Calculations on LiRuO4 (lithium ruthenium oxide) (Cmcm) with HSE06 hybrid DFT yield a computed smallest direct gap of 1.28 eV.

Calculations on CsKCa2Sb2 (P4mm) with HSE06 hybrid DFT yield a computed smallest direct gap of 2.14 eV, a computed band gap with SOC of 2.04 eV and a computed smallest same-k valence-to-conduction gap with SOC of 2.08 eV.

Calculations on Sr4O3F2 (C2/m) with HSE06 hybrid DFT yield a computed smallest direct gap of 4.80 eV and a computed band gap with SOC of 4.79 eV.

Calculations on BaZnTiF7 (barium zinc titanium fluoride) (P2_1/c) with HSE06 hybrid DFT yield a computed smallest direct gap of 3.44 eV.

Calculations on KPmO2 (potassium promethium oxide) (R-3m) with HSE06 hybrid DFT (remark: 4f levels left out) yield a computed smallest direct gap of 5.32 eV.

With HSE06 hybrid DFT, we obtain for MgCeSbN (P4/nmm) a computed smallest direct gap of 0.77 eV, a computed band gap with SOC of 0.52 eV and a computed smallest same-k valence-to-conduction gap with SOC of 0.52 eV.

With HSE06 hybrid DFT, we obtain for Rb2Bi2(SeO3)3F2 (Cm) a computed smallest direct gap of 4.55 eV, a computed band gap with SOC of 3.82 eV and a computed smallest same-k valence-to-conduction gap with SOC of 3.86 eV.

With HSE06 hybrid DFT, we obtain for CuOsF6 (copper osmium fluoride) (R-3) a computed smallest direct gap of 0.46 eV.

Calculations on Cs2VTe3 (cesium vanadium telluride) (Cmcm) with HSE06 hybrid DFT yield a computed smallest direct gap of 0.72 eV and a computed band gap with SOC of 0.71 eV.

With HSE06 hybrid DFT, we obtain for GaTiF5 (gallium titanium fluoride) (C2/c) a computed smallest direct gap of 2.71 eV and a computed band gap with SOC of 2.71 eV.

With HSE06 hybrid DFT, we obtain for Ce2SiO4Se (Pbcm) a computed smallest direct gap of 3.54 eV.

With r²SCAN+rVV10, we obtain for K3NbBr2Cl6 (C2/m) a computed smallest direct gap of 1.19 eV.

Calculations on Ca2SnBr6 (calcium tin bromide) (R-3m) with HSE06 hybrid DFT yield a computed smallest direct gap of 3.26 eV, a computed band gap with SOC of 2.97 eV and a computed smallest same-k valence-to-conduction gap with SOC of 3.17 eV.

With HSE06 hybrid DFT, we obtain for K3AgO2 (potassium silver oxide) (Ibam) a computed smallest direct gap of 3.11 eV and a computed band gap with SOC of 3.10 eV.

Calculations on K4CuAgAs2 (potassium copper silver arsenide) (C2/m) with HSE06 hybrid DFT yield a computed smallest direct gap of 2.01 eV and a computed band gap with SOC of 1.85 eV.

With HSE06 hybrid DFT, we obtain for K2MnZr3S8 (potassium manganese zirconium sulfide) (R3m) a computed smallest direct gap of 1.65 eV.

With GW (G₀W₀@r²SCAN), we obtain for Zn6Ba3Si4TeO20 (C2/m) a computed smallest direct gap of 5.70 eV, a quasiparticle residue at the top of the valence band of 0.79, a Z_CBM of 0.85, a computed band gap with SOC of 5.58 eV and a computed smallest same-k valence-to-conduction gap with SOC of 5.70 eV. As measured, Zn6Ba3Si4TeO20 (monoclinic) has a band gap of 4.4 eV.

With HSE06 hybrid DFT, we obtain for Pa6UN12 (protactinium uranium nitride) (R-3) a computed smallest direct gap of 2.77 eV, a computed band gap with SOC of 2.62 eV and a computed smallest same-k valence-to-conduction gap with SOC of 2.62 eV.

With GW (G₀W₀@HSE06), we obtain for Ba2BiO4 (barium bismuth oxide) (P1) a computed smallest direct gap of 1.57 eV, a quasiparticle residue at the top of the valence band of 0.76, a Z_CBM of 0.75, a computed band gap with SOC of 0.87 eV and a computed smallest same-k valence-to-conduction gap with SOC of 1.55 eV.

Calculations on RbH2PO3S (Cm) with HSE06 hybrid DFT yield a computed smallest direct gap of 5.96 eV and a computed band gap with SOC of 5.90 eV.

Calculations on RbHg2UCl6 (rubidium mercury uranium chloride) (P-3m1) with HSE06 hybrid DFT yield a computed smallest direct gap of 2.41 eV.

Calculations on NiBiPoO6 (P-31c) with HSE06 hybrid DFT yield a computed smallest direct gap of 0.79 eV.

With HSE06 hybrid DFT, we obtain for LiMgPO4 (lithium magnesium orthophosphate) (Pnma) a computed smallest direct gap of 7.60 eV and a computed band gap with SOC of 7.60 eV.

Calculations on KPbTiCl6 (potassium lead titanium chloride) (Cc) with r²SCAN+U+rVV10 yield a computed smallest direct gap of 1.80 eV and a computed band gap with SOC of 1.73 eV.

Calculations on K3PaU2O9 (potassium protactinium uranium oxide) (P-3m1) with r2SCAN meta-GGA yield a computed smallest direct gap of 1.79 eV and a computed band gap with SOC of 1.34 eV.

With HSE06 hybrid DFT, we obtain for Cs2LiInSb2 (Ibam) a computed smallest direct gap of 1.13 eV, a computed band gap with SOC of 0.83 eV and a computed smallest same-k valence-to-conduction gap with SOC of 0.94 eV.

Calculations on C12H14N2 (P2_1) with HSE06 hybrid DFT yield a computed smallest direct gap of 4.94 eV and a computed band gap with SOC of 4.66 eV.

With HSE06 hybrid DFT, we obtain for C6H5CuN4O2S (P2_1/c) a computed smallest direct gap of 2.28 eV and a computed band gap with SOC of 2.12 eV.

Calculations on perovskite samarium manganite with HSE06 hybrid DFT (remark: 4f levels left out) yield a computed smallest direct gap of 1.73 eV.

Calculations on Nb3BaO7N (Cm) with HSE06 hybrid DFT yield a computed smallest direct gap of 2.71 eV and a computed band gap with SOC of 2.70 eV.

Calculations on C6H16F2N2O6SU (P-1) with r²SCAN+rVV10 yield a computed smallest direct gap of 2.69 eV and a computed band gap with SOC of 2.46 eV.

With r2SCAN meta-GGA, we obtain for NbScSi2O8 (I-4m2) a computed smallest direct gap of 3.51 eV.